Calculated properties

PBE0-D3(BJ)//ωB97X-D3(BJ) gives the reaction of RuF₅ with Si₂Cl₆ to form Ru(SiCl₃)F₄ and SiCl₃F in the gas phase (remark: not checked against measurements; a species has a lower, rearranged form) a reaction enthalpy ΔH<sub>r</sub> (298 K) of -274.3 kJ mol⁻¹. ωB97M-V//ωB97X-D3(BJ) predicts that the gas-phase abstraction Ru(chd)(CO)3 + O → Ru(cyclo[CH2CHCHCHCHCH])(CO)3 + OH (chd: 1,3-cyclohexadiene) (remark: this method missed its lab check on transition metals' reaction enthalpies) has a reaction enthalpy ΔH<sub>r</sub> (298 K) of -64.7 kJ mol⁻¹, a ΔG<sub>r</sub> at 1 bar and 100 °C of -81.2 kJ mol⁻¹, a ΔG<sub>r</sub> at 1 bar and 200 °C of -85.7 kJ mol⁻¹, a ΔG<sub>r</sub> at 1 bar and 300 °C of -90.3 kJ mol⁻¹ and a ΔG<sub>r</sub> at 1 bar and 400 °C of -94.9 kJ mol⁻¹. ωB97M-V//ωB97X-D3(BJ) predicts that SiHClF<sub>2</sub> + HF → SiHF<sub>3</sub> + HCl (gas-phase protonolysis) has a reaction enthalpy ΔH<sub>r</sub> (298 K) of -56.4 kJ mol⁻¹, a ΔG<sub>r</sub> at 1 bar and 100 °C of -53.4 kJ mol⁻¹, a ΔG<sub>r</sub> at 1 bar and 200 °C of -52.5 kJ mol⁻¹, a ΔG<sub>r</sub> at 1 bar and 300 °C of -51.5 kJ mol⁻¹ and a ΔG<sub>r</sub> at 1 bar and 400 °C of -50.5 kJ mol⁻¹. rev-vdW-DF2//PBE0-D3(BJ) gives the gas-phase reaction CH3CH2NCH2 → CH2NCH2 + CH3 (remark: not checked against measurements) a heat of reaction, ΔH, at 298 K of 312.6 kJ mol⁻¹.